First-principles data

crystal; symmetry; case; theory; remark; result
Ba3MoO6 (010); C2/m, #12; slab thickness = 6.0 Å; HSE06; -; calculated E_g 3.57 eV
BaIn3Bi (100); I4mm, #107; slab thickness = 9.8 Å; LDA; doubtful: the cells may differ in a second way, such as a distortion that only some of them made, so their differences needn't come from the stated change; WF 3.89 eV
TiTa3NbC5; Cm, #8; neutral C vacancy (V_C) (next to 1 Nb and 5 Ta), 30 atoms per supercell, pure elements as reference; PET-OMat-S (machine-learned potential); -; formation energy 0.33 eV
BaCuSF; P4/nmm; (100) surface, 12.1 Å film; r2SCAN; -; surface energy σ 0.51 J m-2
Sc2Cr2CSi2; C2/m; neutral Cr-on-Sc antisite, 28-atom cell; mBEEF; doubtful; "N(E) within ~0.4 eV of E_F 0.461 states/eV per atom; spin polarisation in the vicinity of the Fermi level 8.13 %; net magnetic moment of the simulation cell (spin only) 2.856 Bohr magnetons; highest spin moment of any atom 3.336 Bohr magnetons"
CaBi2O4; C2/m; Sb substituting for Bi, 1 in 8; vdW-DF2; doubtful: it includes the strain energy of another functional's geometry; ΔE_sub 0.06 eV
Ca2Rh3Pt; R-3m, #166; Mg replacing Ca (Mg_Ca), 1 of 8 replaced; rev-vdW-DF2; -; N(E) within ~0.4 eV of E_F 0.842 states/eV per atom
Ca3LaPt8; P3m1; neutral Ca vacancy (next to 4 Ca and 12 Pt), 36-atom cell, from the pure elements; HSE06; doubtful: it includes the strain energy of another functional's geometry; formation energy 2.26 eV
BaAgSeF (100); P4/nmm, #129; slab thickness = 8.6 Å; HSE06; -; surface energy σ 0.55 J m-2
Co10CuNi; Cm; -; WC; -; total magnetic moment per atom 1.36 Bohr magnetons per atom
ScTl5S4; C2/m; sheet, 1 layer; rVV10; -; calculated E_g 0.28 eV
InGa3Te2Se2; R3m, #160; -; HSE12; -; "calculated max. energy gap near E_F 1.145 eV; calculated energy of the lowest unoccupied state relative to the highest occupied state 1.145 eV"
Sc3CoZn2; P4/mmm, #123; -; PBEsol; -; V/N 16.8 Å³/atom
TaRhAl2; P4/mmm; -; HSE06; doubtful: it includes the strain energy of another functional's geometry; E_form -0.82 eV atom⁻¹
RhCo2Ni (110); P4mm, #99; slab thickness = 5.4 Å; PBEsol; -; total magnetic moment per atom 1.25 Bohr magnetons per atom
ULa2O6 (11-20); P-3m1, #164; slab thickness = 3.9 Å; r2SCAN+rVV10; -; E_vac − E_CBM 3.12 eV
Mg3CdSn2O8; Imm2, #44; neutral antisite Cd on the Sn sublattice (Cd_Sn), supercell size: 28 atoms; PBEsol; doubtful: the moment doesn't fit the electron count, so bands are partly filled on this k-mesh; "net magnetic moment of the simulation cell (spin only) 1.516 Bohr magnetons; highest spin moment of any atom 0.223 Bohr magnetons"
Ag4Hg2Sn2Se7S; Pm; -; HSE06; doubtful: it includes the strain energy of another functional's geometry; alloy formation enthalpy from the Pmn21 parent compounds Ag2HgSnSe4 and Ag2HgSnS4 0.402 meV/atom
Rh5In7; I4mm, #107; neutral In vacancy (V_In) (site 2 of 3), supercell size: 36 atoms; HSE06; -; N(E) within ~0.4 eV of E_F 0.431 states/eV per atom
SiO2; P6322; Te substituting for Si, 1 in 12; HSE06; -; ΔE_sub 7.84 eV
Cu2ZrAs2; P-3m1; -; PET-OMAD-S (machine-learned potential); -; V/N 16.7 Å³/atom
Mg2ScZn (110); P4mm, #99; slab thickness = 8.9 Å; MACE-MPA-0 (machine-learned potential); -; surface energy σ 0.90 J m-2
Mo6Ni7 (10-11); R-3m, #166; slab thickness = 8.0 Å; r2SCAN; -; "nearest-neighbor distance averaged over all atoms 2.419 Å; film thickness t from the outermost nuclear positions 7.376 Å; min. internuclear distance 2.314 Å"
tribarium tungstate (Ba3WO6); C2/m, #12; -; PET-MAD-S 1.6 (machine-learned potential); without LO-TO splitting; ω_max(Γ) 798 cm⁻¹
TiPtAl5; P4/mmm, #123; Ge replacing Al (Ge_Al) (12-fold site), 1 of 20 replaced; r2SCAN; -; N(E) within ~0.4 eV of E_F 0.455 states/eV per atom
Pb5SSe2Te2; I4mm, #107; -; r2SCAN; -; V/N 31.6 Å³/atom
Sc3S4; Cmmm; Lu substituting for Sc (site 2 of 2), 1 in 12; PBEsol; -; ΔE_sub -0.08 eV
VWAl (11-20); P3m1, #156; slab thickness = 4.3 Å; MACE-MPA-0 (machine-learned potential); -; surface energy σ 2.28 J m-2
monoclinic wolframite scandium niobate; -; Ag replacing Nb (Ag_Nb), 1 of 4 replaced; PBEsol; -; ΔE_sub 11.84 eV
Ag7Al3 (110); Pmm2, #25; slab thickness = 9.4 Å; PBEsol; -; WF 4.56 eV
Cd5S2Se3 (100); C2, #5; slab thickness = 18.9 Å; r2SCAN; -; ionization potential (IP) 5.97 eV
Ti4WCo3 (110); P4/mmm, #123; slab thickness = 10.7 Å; PBEsol; -; WF 4.32 eV